## O(2×1)/Mo(110) with threefold-hollow adsorption at θ_O = 0.5, surface Mo atom (bonded to O and 10 Mo, and to O of the adsorbate; 1.1 Å below the adsorbate-free surface's top heavy atom) beside intact adsorbed MeOH, coverage 0.89 per nm²
r2SCAN on r2SCAN+rVV10 geometries results
Bader charge of Mo (ground state): 0.51 e
Bader charge of Mo (with the core hole, counting its charge): 0.07 e